B1 Mg3 N3 in No. 123
functional: DFT-PBEsol
stiffness matrix element C33: 268.5 GPa
stiffness matrix element C44: 23.36 GPa
Hill-averaged Poisson ratio: 0.306
polycrystalline longitudinal sound velocity: 8.256 km/s
v<sub>t</sub> (polycrystal): 4.363 km/s
elastic Debye temperature θ<sub>D</sub>: 659.7 K

LaMo2Si2C in P4/mmm
functional: DFT-r2SCAN
stiffness matrix element C33: 294.2 GPa
stiffness matrix element C44: 96.40 GPa
Hill-averaged Poisson ratio: 0.241
polycrystalline longitudinal sound velocity: 6.883 km/s
v<sub>t</sub> (polycrystal): 4.019 km/s
elastic Debye temperature θ<sub>D</sub>: 522.3 K

Co3 Ga2 V1 in No. 123
functional: DFT-PBEsol
stiffness matrix element C33: 282.5 GPa
stiffness matrix element C44: 133.0 GPa
Hill-averaged Poisson ratio: 0.305
polycrystalline longitudinal sound velocity: 6.218 km/s
v<sub>t</sub> (polycrystal): 3.291 km/s
elastic Debye temperature θ<sub>D</sub>: 486.5 K

CoNiCuSn2 in P3m1
functional: DFT-PBEsol
stiffness matrix element C33: 261.5 GPa
stiffness matrix element C44: 53.11 GPa
Hill-averaged Poisson ratio: 0.314
polycrystalline longitudinal sound velocity: 4.943 km/s
v<sub>t</sub> (polycrystal): 2.572 km/s
elastic Debye temperature θ<sub>D</sub>: 344.8 K

B1 N1 Ta4 in No. 119
functional: DFT-PBEsol
stiffness matrix element C33: 215.2 GPa
stiffness matrix element C44: 79.57 GPa
Drude ħω_p (rms average over x, y and z): 3.355 eV
ω<sub>p</sub> (basal plane): 3.780 eV
unscreened plasma frequency along c: 2.280 eV
ρ<sub>0λ</sub> averaged over transport directions: 13.74 10⁻¹⁶ Ω m²

Cd1 Cl6 Sn1 in No. 148
functional: DFT (LDA)
stiffness matrix element C33: 65.99 GPa
stiffness matrix element C44: 20.73 GPa
Hill-averaged Poisson ratio: 0.299
polycrystalline longitudinal sound velocity: 3.965 km/s
v<sub>t</sub> (polycrystal): 2.123 km/s
elastic Debye temperature θ<sub>D</sub>: 248.2 K

Ba1 Li2 O2 in No. 164
functional: DFT-PBEsol
stiffness matrix element C33: 168.2 GPa
stiffness matrix element C44: 40.64 GPa
polycrystalline longitudinal sound velocity: 4.764 km/s

Ga2 In2 N3 Sb1 in No. 160
functional: DFT-PBEsol
stiffness matrix element C33: 162.0 GPa
stiffness matrix element C44: 22.14 GPa
Hill-averaged Poisson ratio: 0.367
polycrystalline longitudinal sound velocity: 4.510 km/s
v<sub>t</sub> (polycrystal): 2.066 km/s
elastic Debye temperature θ<sub>D</sub>: 269.3 K

O4 Sc4 Zr1 in No. 87
functional: DFT-PBEsol
stiffness matrix element C33: 312.6 GPa
stiffness matrix element C44: 85.34 GPa
Hill-averaged Poisson ratio: 0.272
polycrystalline longitudinal sound velocity: 7.658 km/s
v<sub>t</sub> (polycrystal): 4.285 km/s
elastic Debye temperature θ<sub>D</sub>: 617.4 K

Hf2 W3 in No. 166
functional: DFT-PBEsol
stiffness matrix element C33: 327.1 GPa
stiffness matrix element C44: 76.59 GPa
Hill-averaged Poisson ratio: 0.343
polycrystalline longitudinal sound velocity: 4.211 km/s
v<sub>t</sub> (polycrystal): 2.058 km/s
elastic Debye temperature θ<sub>D</sub>: 266.2 K

Ag1 Cd3 Pt4 in No. 139
functional: DFT-PBEsol
stiffness matrix element C33: 217.5 GPa
stiffness matrix element C44: 75.04 GPa
Hill-averaged Poisson ratio: 0.356
polycrystalline longitudinal sound velocity: 4.004 km/s
v<sub>t</sub> (polycrystal): 1.893 km/s
elastic Debye temperature θ<sub>D</sub>: 249.6 K

Ag1 Al5 Nb1 Ti1 in No. 123
functional: DFT-PBEsol
stiffness matrix element C33: 196.5 GPa
stiffness matrix element C44: 61.88 GPa
Hill-averaged Poisson ratio: 0.272
polycrystalline longitudinal sound velocity: 6.464 km/s
v<sub>t</sub> (polycrystal): 3.618 km/s
elastic Debye temperature θ<sub>D</sub>: 475.2 K

As1 Ga1 Mo1 in No. 129
functional: DFT-PBEsol
stiffness matrix element C33: 374.9 GPa
stiffness matrix element C44: 104.4 GPa
Hill-averaged Poisson ratio: 0.229
polycrystalline longitudinal sound velocity: 6.149 km/s
v<sub>t</sub> (polycrystal): 3.647 km/s
elastic Debye temperature θ<sub>D</sub>: 483.1 K

Nb3 S5 Se1 in No. 156
functional: rVV10
stiffness matrix element C33: 53.06 GPa
stiffness matrix element C44: 8.97 GPa
Hill-averaged Poisson ratio: 0.287

As2 Ba1 Ni1 Zn1 in No. 119
functional: DFT-PBEsol
stiffness matrix element C33: 68.02 GPa
stiffness matrix element C44: 32.46 GPa
Drude ħω_p (rms average over x, y and z): 3.876 eV
ω<sub>p</sub> (basal plane): 4.182 eV
unscreened plasma frequency along c: 3.176 eV
ρ<sub>0λ</sub> averaged over transport directions: 14.71 10⁻¹⁶ Ω m²

B1 Co1 La1 N1 in No. 129
functional: DFT-r2SCAN
stiffness matrix element C33: 279.7 GPa
stiffness matrix element C44: 72.08 GPa
Hill-averaged Poisson ratio: 0.301
polycrystalline longitudinal sound velocity: 6.193 km/s
v<sub>t</sub> (polycrystal): 3.302 km/s
elastic Debye temperature θ<sub>D</sub>: 470.3 K